Computed values

| formula | space group | theory | bulk modulus [GPa] |
|---|---|---|---|
| Bi2PdO4 (bismuth palladium oxide) | P4/ncc | r²SCAN | 55 |